According to HISS, Rb₂RuI₆(111) surface (space group No. 225) (19.1 Å thin film) has an electron affinity χ of 4.77 eV.